{"formula": "orthorhombic Hf4CoCu3", "sg": "#25", "xc": "PET-OMat-S (machine-learned potential)", "volume [Å^3/atom]": 16.8}
{"formula": "rhombohedral Ga2AlB2N5", "sg": "#160", "case": "external pressure of 3 GPa", "xc": "PET-OMat-S (machine-learned potential)", "volume [Å^3/atom]": 9.1}
{"formula": "rhombohedral BiNi2GaO6", "sg": "#146", "case": "biaxial ε_∥ = -1.2%, (11-20) plane", "xc": "MACE-MPA-0 (machine-learned potential)", "volume [Å^3/atom]": 11.1}
{"formula": "monoclinic SrP3", "sg": "#12", "case": "external pressure of 2 GPa", "xc": "WC", "volume [Å^3/atom]": 20.7}
{"formula": "tetragonal Hf2MnPt9", "sg": "#123", "xc": "DFT (PBEsol)", "volume [Å^3/atom]": 15.4}
{"formula": "tetragonal Ir8Ge", "sg": "#139", "xc": "r2SCAN meta-GGA", "volume [Å^3/atom]": 14.4}
{"formula": "orthorhombic ordered Ta0.5Nb0.5B2", "sg": "#47", "xc": "PET-OMat-S (machine-learned potential)", "volume [Å^3/atom]": 9.3}
{"formula": "orthorhombic In2GaAlSb4", "sg": "#38", "case": "biaxial ε_∥ = +1%, (001) plane", "xc": "DFT (PBEsol)", "volume [Å^3/atom]": 32.0}
{"formula": "orthorhombic TiMo7", "sg": "#65", "case": "biaxial ε_∥ = -1%, (100) plane", "xc": "r2SCAN meta-GGA", "volume [Å^3/atom]": 15.5}
{"formula": "MnCoZn6", "sg": "Fm-3m", "xc": "MACE-MPA-0 (machine-learned potential)", "volume [Å^3/atom]": 13.5}
{"formula": "trigonal MgCd3SeTe3", "sg": "#156", "xc": "DFT (PBEsol)", "volume [Å^3/atom]": 32.5}
{"formula": "tetragonal LaIrSiP", "sg": "#129", "xc": "HSE06 hybrid DFT", "volume [Å^3/atom]": 19.8}